Calculated properties

CsAgTa2O6 [R3m] was studied in r²SCAN (remark: without LO-TO splitting), where its highest Γ-point phonon frequency equals 876 cm^-1.